Calculated properties

Crystal	Symmetry	System	Functional	Remark	Result
Mg-Ta co-doped wurtzite AlN with 8.33% Mg and 4.17% Ta on the cation sites	-	zero stress, one Al₄₂Mg₄Ta₂N₄₈ special quasirandom structure (SQS)	r2SCAN+rVV10	-	average Born effective charge of N perpendicular to the c axis -2.54 e; mean Z*_zz of N (z ∥ c) -2.71 e
bare Cu(111)	-	tetrakis(ethylmethylamido)hafnium adsorbed on a full inhibitor layer of pyridine (bound by pyridine → C5H4N* + ½ H2; 4.7 per nm²), less one molecule per cell,, 1.48 nm² cell	transition-state theory on rev-vdW-DF2//r2SCAN+rVV10	not checked against measurements; with estimated vibrations	Arrhenius E_a for molecular desorption at 250 °C 0.78 eV; common logarithm of k_des in s⁻¹ for the molecularly adsorbed species leaving intact at 150 °C 11.1; common logarithm of k_des in s⁻¹ for the molecularly adsorbed species leaving intact at 250 °C 12.9
antiparallel SnSe₂ homobilayer with the stacking sequence AbC AcB	-	anion sites in capitals, lowest plane first, at a biaxial strain of +4%	r2SCAN+rVV10	not checked against measurements	valence band maximum with respect to the top-side vacuum level, at 0.41 of the Γ→K distance -6.422 eV; VBM weight on layer 1 from the bottom 50 %; VBM weight on layer 2 from the bottom 50 %; E_CBM(M) − E_vac (top side) -5.501 eV; layer 1 contribution to the CBM (layers counted from the bottom) 32 %; layer 2 contribution to the CBM (layers counted from the bottom) 68 %
interstitial S at the asymmetric 70° grain boundary (10 -6 -4 1)/(8 -6 -2 -9) in hcp Ru	-	site ranked 69 of 76 from the most stable by a learned potential, 0.99 solute atoms per nm²	LAK + Landauer transport	the same calculation in r2SCAN missed its lab check on pure metals' clean boundaries	added area-specific resistance vs. the undoped boundary 0.134 fΩ m²; AR 0.899 fΩ m²; mean reflection coefficient for electrons arriving from the (10 6̄ 4̄ 1) grain 56.0 %; mean reflection coefficient for electrons arriving from the (8 6̄ 2̄ 9̄) grain 61.3 %; Landauer conductance per unit cross-sectional area 0.6527 ×10¹⁵ S/m²
the transition state of the gas-phase ligand exchange SiCl(CH3)3 + Si2H6 → SiH(CH3)3 + SiH3SiH2Cl	-	singlet path	ωB97X-D3(BJ)	-	r_Si–Cl (breaking bond) 2.67 angstrom; Mayer bond order of the breaking Si–Cl bond 0.36; r_Si–H (breaking bond) 1.57 angstrom; Mayer bond order of the breaking Si–H bond 0.53; r_Si–H (forming bond) 1.65 angstrom; Mayer bond order (MBO) of the Si–H bond being formed 0.41
non-crystalline In–Ga–Zn oxide with [In]:[Ga]:[Zn] = 4:1:1	-	In atom (bonded to 6 O at 2.07 to 2.28 Å), pristine, quenched model 1	LAK on r2SCAN geometries	such values missed their lab check, which had only other elements; a learned potential made the glass	C_Q (e²qQ/h) of ¹¹⁵In 119 MHz
gas-phase dissociative electron attachment e⁻ + SiMe2(CF3) → SiMe(CF3) + CH3⁻	-	-	r2SCAN-D4//ωB97X-D3(BJ)	not checked against measurements	thermodynamic threshold energy at 0 K 2.97 eV
initially bare Si(111), with adatoms and rest atoms (2×2), after adsorbing 7.8 H per nm²	-	removal of one surface atom as SiH2(g), 1.53 nm² cell	RPBE//r2SCAN+rVV10	not checked against measurements; a rebuilt layer, which a real surface needn't reach; an upper bound	removal energy of the most easily removed site found, with surface species providing any ligands 4.04 eV
cubic CoAl	Pm3̄m	freestanding 1 nm (110) film, 5-layer slab at 300 K, current in the [11̄0] direction	RPBE on rescaled PBEsol geometries	not checked against measurements	Sharvin conductance per width G_Sh/W at a Fermi-level offset of -0.2 eV 7.79 G₀/nm; Sharvin conductance per width G_Sh/W at a Fermi-level offset of -0.1 eV 7.72 G₀/nm; Sharvin conductance per width G_Sh/W at a Fermi-level offset of +0.1 eV 5.81 G₀/nm; Sharvin conductance per width G_Sh/W at a Fermi-level offset of +0.2 eV 7.65 G₀/nm
orthorhombic TiSi₂	Fddd	free-standing wire, 1 nm across and running along [001],, crystal axes a, b, c in increasing length, each repeating unit containing 48 atoms as Ti₁₆Si₃₂, conduction along the wire length at 300 K	r2SCAN	not checked against measurements; partly reconstructed from the ideal cut; magnetic here, unlike the bulk, perhaps spuriously; functionals differ widely on its moments; the k-mesh may miscount a channel	ballistic quantum conductance at ΔE_F = -0.2 eV 1.56 G₀; ballistic quantum conductance at ΔE_F = -0.1 eV 1.53 G₀; ballistic quantum conductance at ΔE_F = +0.1 eV 2.43 G₀; ballistic quantum conductance at ΔE_F = +0.2 eV 2.35 G₀
clean Ni(111) surface after uptake of 1.6 H atoms/nm²	-	reaction 1/2 H2(g) → H(surface), surface area of 0.62 nm² per cell	rev-vdW-DF2//r2SCAN+rVV10	r2SCAN+rVV10 missed its lab check	mean differential reaction energy over the range from zero to this coverage -0.53 eV
Cu₂O(100) with 5.6 bridging OH/nm² (model of native copper oxide)	-	reaction Mo(C6H6)2 → Mo(C6H6)* + C6H6, 10 Pa gas pressure, 1.43 nm² cell	transition-state theory on r2SCAN+rVV10	this method missed its lab check on sticking probabilities; a higher saddle may lie on the way; a lower path may exist; a structure isn't fully relaxed; an unconfirmed saddle; its electronic state is in doubt; with estimated vibrations	log10 of the net turnover frequency in s⁻¹ at 150 °C, neglecting competing reactions -8.3; log10 of the net turnover frequency in s⁻¹ at 250 °C, neglecting competing reactions -6.6; log10 of the net turnover frequency in s⁻¹ at 350 °C, neglecting competing reactions -5.4; log10 of the net turnover frequency in s⁻¹ at 450 °C, neglecting competing reactions -4.4
dissociative electron attachment to gas-phase MnO₃Cl yielding MnO₂Cl⁻ + O	-	-	ωB97M-V//ωB97X-D3(BJ)	not checked against measurements; unsure, as CCSD(T) disagrees; the double hybrid and the other functionals disagree; a ground state's spin is unsure	thermodynamic threshold energy at 0 K -1.14 eV
alpha-TeO2	P41212	As on Te's site	HSE06	not checked against measurements	highest stable charge state 1 e; minimum stable charge q_min -1 e
isolated Be⁰–Sn⁰ atom pair	-	sign convention: + for a positive Sn end, state: lowest found	scalar-relativistic r2SCAN	-	dipole at 0.125 Å internuclear separation -0.10 D; dipole at 0.15 Å internuclear separation -0.10 D; dipole at 0.2 Å internuclear separation 0.32 D; dipole at 0.25 Å internuclear separation 0.46 D; dipole at 0.3 Å internuclear separation 0.25 D; dipole at 0.35 Å internuclear separation 0.05 D
hexagonal InN	P6₃mc	a-type threading dislocation, Burgers vector 1/3⟨11-20⟩, line along [0001], glide plane (1-100), core structure: 5/7 ring, dipole array with cores 19 Å apart	r2SCAN	not checked against measurements	(ΔV/V_bulk)_min of the atomic Voronoi cells at the core -9.0 %; max[(V_Voronoi − V_bulk)/V_bulk] over core atoms 15.3 %
a-Si₄O₅N₂	-	one triplet O2 molecule, one simulation cell's bottleneck, Si8N3O5 ring, centered 1.96 Å from the closest atom of the pristine glass, closest contact O···O = 2.42 Å	r2SCAN on r2SCAN+rVV10 geometries	not checked against measurements; a learned potential made the glass; the search can miss sites where the gas takes an electron or reacts	overall permeation barrier along the optimal minimum-energy path (MEP) through the glass, referenced to the isolated gas species 1.03 eV; diffusion barrier (highest point on the lowest-barrier path through the glass, relative to the lowest-energy site) 0.99 eV
bare Mo(110) versus AlN(0001), with NH2 on three in four of the top Al atoms and NH3 on the rest	-	initial uptake of MoCl5 after the inhibitor aniline (100 Pa; a layer with a one-molecule gap in each cell wherever it stays), precursor at 10 Pa	transition-state theory on optB88-vdW//r2SCAN+rVV10 (no better than guessing on published processes)	r2SCAN+rVV10 missed its lab check on sticking probabilities; first steps on ideal surfaces, not a film's selectivity; this approach missed its lab check on selectivity; uptake on AlN may be too low; uptake on Mo(110) may be too high	log10 of the Mo(110)/AlN uptake rate ratio at 250 °C 2.9; log10 of the Mo(110)/AlN uptake rate ratio at 400 °C 3.4; log10 of the Mo(110)/AlN uptake rate ratio at 550 °C 3.6
an isolated pair of neutral Mg and Pt atoms	-	lowest electronic state found, relative to the separate atoms	scalar-relativistic LDA	not checked against measurements; lacks spin-orbit coupling, which matters here	V(r = 1.5 Å) 8.656 eV; V(r = 1.6 Å) 4.215 eV; V(r = 1.8 Å) -0.599 eV; V(r = 2 Å) -2.508 eV; V(r = 2.2 Å) -3.037 eV
HCl adsorbed on bare anatase TiO2(101)	-	coverage 0.86 per nm², intact	r2SCAN+rVV10	not checked against measurements	E_ads (negative for stable adsorption) -0.59 eV
NH₂/NH-terminated amorphous Si₃N₄ (4.3 NH₂/nm², 4.3 NH/nm²)	-	reaction N-H* + Zr(NMe2)4 → N-Zr(NMe2)3* + HNMe2 (Zr(NMe2)4 = tetrakis(dimethylamido)zirconium), A = 1.16 nm² per cell	rev-vdW-DF2//r2SCAN+rVV10	r2SCAN+rVV10 missed its lab check on barriers; crowded by its periodic images; its edge-sharing tetrahedra may be unusually reactive; one patch of a glass that a learned potential made; the slab has a lower form	ΔE‡ (from the adsorbed state) 0.31 eV; E_TS relative to the separated reactants -0.68 eV
Pd on Pt's site beside a vacancy of Se in free-standing monolayer 1T-PtSe2	-	-	r2SCAN+rVV10	such values missed their lab check	(-1/-2) double acceptor level above the valence band 2.22 eV; (-1/-2) double acceptor level below the conduction band -0.65 eV; Fermi-level position of the -1/-2 charge-state transition, with the vacuum level as zero -3.73 eV
the gas-phase reaction BMe(OH)2 → B(OH)2 + Me	-	-	r2SCAN-D4//PBE0-D3(BJ)	not checked against measurements	bond dissociation energy at 298 K (as an enthalpy) 407.8 kJ/mol
clean TiN(100) surface	-	reaction MoO2Cl2 → MoO2Cl* + Cl* at a full inhibitor layer of hexafluoroacetylacetone (enol) (bound by Hhfac → C5HO2F6* + ½ H2; 2.8 per nm²), A = 1.78 nm² per cell	r2SCAN+rVV10	not checked against measurements	energy of the adsorbed products relative to the separated reactants 0.07 eV